First-principles data

Ba$_8$Mn$_8$O$_{21}$ (C2) was studied in r²SCAN, where its maximum local magnetic moment equals 3.08 μB, its J$_s$ equals 0.00 T and its E(lowest non-FM order) − E(FM) equals -60 meV per magnetic atom.